{"formula": "reaction Mo(PhMe)2* → Mo(cyclo[C(CH2)CHCHCHCHCH])(PhMe)* + H* on Mo(110) precovered with 9.1 NH per nm²", "case": "slab cell with a surface area of 1.75 nm²", "xc": "harmonic transition-state theory on optB88-vdW//rev-vdW-DF2", "remark": "the same calculation in rev-vdW-DF2 missed its lab check on clean surfaces' barriers; the layer has a lower arrangement that the search missed; the barrier may be too high, as the path starts above the reactants' lowest state; the layer rearranges into a higher form than its reference, and a lower one may exist; any barrier to entering the layer is left out; may be too fast, as any rise to the separated fragments isn't counted", "log10 of the reaction probability per collision from the gas (300 °C, if the layer doesn't block it)": -4.8}